1. RuAsP (#31), (001)-plane biaxial strain: +3%, cell clamped out of plane: TPSS computed minimum direct band gap 0.818 eV
2. Sn₂CGe (#186), -2.4% (101̄0) biaxial strain: r2SCAN density of electronic states g(E) within roughly 0.2 eV on either side of the Fermi level 0.147 states/eV per atom, strain energy 13.16 meV atom⁻¹, average in-plane normal stress (+ tensile, − compressive) -4.128 GPa
3. ZnIn₂GeN₄ (#6), in the In₂ZnSnN₄ lattice: HSE06 computed minimum direct band gap 0.768 eV
4. Ga₂NAs (#156), -1% (0001) biaxial strain: PBEsol average volume per atom 16.4 A^3/atom